RPBE//rev-vdW-DF2 run on MoCp2Cl2 adsorbed on Mo(110) precovered with 9.1 CO per nm², 1.75 nm² cell (remark: the same calculation in rev-vdW-DF2 missed its lab check on clean surfaces; an adsorbed state may be short-lived; it may split as it lands; it binds differently on the clean surface) finished: change in E_ads with respect to the pristine surface (positive = less strongly bound) = 1.54 eV
optB88-vdW//rev-vdW-DF2 run on NO adsorbed on the (0001) surface of ruthenium precovered with 1.3 dmpd per nm², 1.59 nm² cell, dmpd: 2,4-dimethylpentadienyl (remark: the same calculation in rev-vdW-DF2 missed its lab check on clean surfaces; the clean surface's cell may differ in width) finished: change in E_ads with respect to the pristine surface (positive = less strongly bound) = -0.20 eV